* tetragonal Ni2SrP2 (I4/mmm, No. 139): r²SCAN phonon cutoff energy 43 meV
* Ti2CdC (P63/mmc): r²SCAN phonon cutoff energy 82 meV
* tetragonal CuPdYSi2 (I-4m2, No. 119): r²SCAN phonon cutoff energy 55 meV
* tetragonal AlNbIr2 (P4/mmm, No. 123): r²SCAN phonon cutoff energy 50 meV